{"formula": "Hf(NMe2)4 adsorbed on bare Ag(111)", "case": "coverage 0.87 per nm², intact", "xc": "r2SCAN+rVV10", "surface deformation energy [eV]": 0.08, "molecular deformation energy on adsorption [eV]": 0.75, "interaction energy between the distorted adsorbate and distorted surface [eV]": -2.40, "nonlocal dispersion contribution to the adsorption energy [eV]": -1.12}
{"formula": "Sc-site W at the coincidence interface of Al3Sc(111) on O-terminated α-quartz SiO2(0001)", "case": "0.87 nm² of interface per solute atom, surface cell ratio 3:4, relative rotation 30°, residual SiO2 strain 1.7% / 1.7%", "xc": "r²SCAN", "remark": "not checked against measurements; an idealized interface, with no sites tried inside the SiO2; the partner has distorted; a lower structure may exist; the conductor would break within itself first; the fracture surfaces are metastable; the bare oxygen-rich face may have a lower form", "free-surface segregation energy (substitutional, bulk Al3Sc reference, solute on the Al3Sc fracture face, negative = binding) [eV]": -0.53}
{"formula": "a-InGaO (In:Ga = 2:1)", "case": "O atom (bonded to 1 In and 2 Ga; 2.58 Å from the defect) at interstitial H (charge -1; as H on metal; nearest metals Ga at 1.7 Å, In at 1.9 Å, In at 2.9 Å, In at 3.2 Å and Ga at 3.6 Å)", "xc": "r²SCAN", "remark": "not checked against measurements; a learned potential made the glass; usually not the lowest form at this charge; without the cell's charged background, about 0.2 eV higher per unit of positive charge; with the core hole its sign may differ", "initial-state O 1s binding energy relative to the average for oxygen in the defect-free film [eV]": 0.30, "initial-state chemical shift of the O 1s XPS binding energy from the same atom's defect-free value [eV]": 0.04}
{"formula": "a-GaZnO (Ga:Zn = 1:5)", "case": "Ga atom (bonded to 4 O at 1.81 to 1.85 Å), undefected host, quenched structure no. 6", "xc": "r2SCAN with semicore states", "remark": "such values missed their lab check; a learned potential made the glass", "C_Q(⁷¹Ga) [MHz]": 7.1}
{"formula": "cadmium sulfide", "sg": "F-43m", "case": "under (111)[11-2] shear, all other stress components relaxed", "xc": "HSE06 on r2SCAN geometries", "remark": "on a coarse k-mesh that may miss the band edges", "energy gap Eg at the strain of maximum r2SCAN stress [eV]": 1.67}
{"formula": "shorted MIM capacitor with a monoclinic (P21/c) HfO2(001) dielectric and Pt(110) electrodes", "case": "8 cation planes, film clamped to the polar phase's lattice, twofold axis a along the polar phase's long axis, fcc Pt strained to the film, abrupt single-domain model", "xc": "r2SCAN+rVV10", "remark": "not checked against measurements", "lower principal value of the electrode's lattice-mismatch strain when fitted to the film (positive if stretched) [%]": -6.2, "electrode ε1 (higher principal value, matched to film, tensile +) [%]": -4.5}
{"formula": "normal As–As bond in the vicinity of the GaAs(001)/Al2O3 interface (GaAs with As termination)", "case": "1.5 Å into the GaAs from interface 2, the lower As-terminated (001) face of GaAs against Al2O3, total charge +1, reaction: among the atoms of As-H-As, a step that breaks As-H, As-As and O-Al and forms As-As, As-Al and O-H", "xc": "r²SCAN", "remark": "one path at one site in one model; a more direct path may be much lower; an end point may not be fully relaxed; more than one step, with one saddle converged; the products have a lower arrangement; not checked against measurements", "reverse barrier [eV]": 0.41}
{"formula": "ordered ZnSe0.25S0.75", "sg": "P-43m", "case": "Ge_S center, chemically ordered alloy", "xc": "HSE06", "Ge–Zn nearest-neighbour bond length for charge -1 [angstrom]": 2.37, "Ge displacement from the ideal lattice site, charge state -1 [angstrom]": 0.02, "Ge–Zn nearest-neighbour bond length for charge -2 [angstrom]": 2.32, "Ge displacement from the ideal lattice site, charge state -2 [angstrom]": 0.02}